Calculated properties

r²SCAN with HSE06 band edges predicts that a lead-site vacancy (V_{Pb}) in orthorhombic perovskite lead zirconate [Pbam] (site 4h at 0.19 0.12 0.5, in the growth that favours it most) (remark: further charges may be stable; The perfect crystal gains by a distortion that a defect or a carrier set off in another calculation, so it is probably unstable at 0 K, and these numbers are for the undistorted form) has a formation energy with Fermi level at valence band top (charge -2) of 3.90 eV.